Crystal	Case	Theory	Remark	Result
amorphous gallium zinc oxide with an atomic Ga:Zn ratio of 1:5	O atom (bonded to 1 Ga and 3 Zn; 3.09 Å from the defect) at an O vacancy (charge +2; the missing O was bonded to 4 Zn; nearest metals Zn at 1.9 Å, Zn at 2.4 Å, Zn at 2.7 Å, Zn at 2.8 Å and Ga at 3.1 Å)	HSE06 on r2SCAN geometries	such values missed their lab check; a learned potential made the glass; includes a lasting rearrangement of the glass	quadrupole coupling C_Q of ¹⁷O 2.10 MHz
Mo(110) surface, no adsorbates or surface termination groups	reaction CoCp(CO)2 → Co(C5H5)(CO)* + CO* (dissociative adsorption), 1.12 nm² cell	r2SCAN+rVV10	-	Bader charge of the reacting Mo atom at the transition state 0.52 e; Bader charge of the reacting Co atom at the transition state 0.40 e; Bader charge of the reacting C atom at the transition state 0.14 e
homogeneous gas reaction SiH<sub>2</sub>(CH<sub>3</sub>)<sub>2</sub> + Br → SiH(CH<sub>3</sub>)<sub>2</sub> + HBr (abstraction by Br)	-	collision-limit rate theory on PW6B95-D3(BJ)//ωB97X-D3(BJ)	no saddle was found, and the real rate may be far lower	log10 of an upper bound on the rate constant in cm³ molecule⁻¹ s⁻¹ (100 °C, high-pressure limit) -11.1; log10 of an upper bound on the rate constant in cm³ molecule⁻¹ s⁻¹ (200 °C, high-pressure limit) -10.3; log10 of an upper bound on the rate constant in cm³ molecule⁻¹ s⁻¹ (300 °C, high-pressure limit) -9.9; log10 of an upper bound on the rate constant in cm³ molecule⁻¹ s⁻¹ (400 °C, high-pressure limit) -9.7
gaseous Mo(cod)(CO)⁺	doublet, cation of: carbonyl(1,5-cyclooctadiene)molybdenum	ωB97X-D3(BJ)	-	zero-point energy 5.250 eV
self-trapped holes (a peroxide at charge +2) in amorphous In-Ga-Zn oxide (In:Ga:Zn = 1:3:6)	-	hybrid DFT (HSE06)	a learned potential made the glass; not checked against measurements, and a related check on crystals missed	standard deviation over sites at the top of the valence band of the transition level (+2/0) 0.22 eV; standard deviation over sites at the top of the valence band of the transition level above valence band (+2/0) 0.27 eV
the reaction ring-C6* → chain-C6* on Si-terminated TaSi2(10-12)	chain-C6: a chain of bare carbon atoms, ring-C6: a ring of bare carbon atoms	harmonic transition-state theory on optB88-vdW//rev-vdW-DF2	the same calculation in rev-vdW-DF2 missed its lab check on barriers; the surface itself rearranges	log10 of the forward rate constant in s⁻¹ (200 °C) 6.9; log10 of the forward rate constant in s⁻¹ (300 °C) 8.1; log10 of the forward rate constant in s⁻¹ (400 °C) 8.9; log10 of the backward rate constant in s⁻¹ (300 °C) -1.3
Ir(111) surface, no adsorbates or surface termination groups	reaction MoOCl4 → MoOCl3* + Cl* (dissociative adsorption), 1.02 nm² cell	r2SCAN+rVV10	the saddle covers only a later part of the step	zero-point correction to the activation barrier (from the start of the path) -0.01 eV; zero-point correction to the transition-state energy (relative to the separated reactants) 0.01 eV
amorphous indium gallium oxide with an atomic In:Ga ratio of 1:1	O atom (bonded to 3 Ga at 1.82 to 1.93 Å), defect-free, quenched sample 1	LAK on r2SCAN geometries	such values missed their lab check; a learned potential made the glass	quadrupole coupling C_Q of ¹⁷O 4.94 MHz
an isolated pair of neutral Be and Cl atoms	lowest electronic state found, relative to the separate atoms	scalar-relativistic MP2	not checked against measurements	interaction energy (0.7 Å apart) 84.10 eV; interaction energy (0.8 Å apart) 56.20 eV; interaction energy (0.9 Å apart) 36.34 eV; interaction energy (1 Å apart) 21.96 eV; interaction energy (1.1 Å apart) 12.01 eV; interaction energy (1.2 Å apart) 5.413 eV
wurtzite Al0.75Sc0.25N with Zr on 12.5% of the cation sites and compensating vacancies on 4.17% of the cation sites	stress-free, one quasi-random Al28Sc12Zr6N48 cell, uniform polarization reversal through the layered hexagonal structure	r2SCAN+rVV10	this method missed its lab check; real films switch at far lower fields	intrinsic coercive field from the path's steepest slope (forward) 10.2 MV/cm; intrinsic coercive field from the path's steepest slope (backward) 8.8 MV/cm
rutile TiO2 with 1 Al for Ti and 1 F for O in 8 formula units	lowest arrangement found, (001) film at +2% biaxial strain, space group Cm, the ideal rutile cell's axes a ≤ b	r2SCAN+rVV10	this method missed its lab check; the cell is polar, so this may be a frozen ferroelectric's response; r2SCAN+rVV10 missed a lab check of how strain shifts anatase's soft mode; undoped rutile TiO2 comes out much too soft	soft-mode frequency along a 86 cm-1; soft-mode frequency along b 86 cm-1; soft-mode frequency along c 100 cm-1; soft-mode share of the ionic permittivity along a 0.16; soft-mode share of the ionic permittivity along b 0.16; soft-mode share of the ionic permittivity along c 0.39
crystalline silicon (Fd-3m) with 7.7×10²⁰ cm⁻³ of boron impurities occupying 1.56% of the lattice sites	periodic array of neutral dopants, at the undoped r2SCAN lattice, no spin-orbit coupling	DFT (r2SCAN)	the same calculation in HSE06 missed its lab check	computed change in the band gap on doping (between the host-like band edges) -0.013 eV